Computed values

Within r2SCAN, W-doped Σ7 (321)[1̄11] symmetric tilt grain boundary in fcc Cu (solute swapped for a Cu atom 3.0 Å from the plane of the boundary, one per 0.96 nm² of boundary area) (remark: this method missed its lab check) is found to have a segregation energy from substitutional solution in bulk copper (negative when the solute is bound) of -0.36 eV.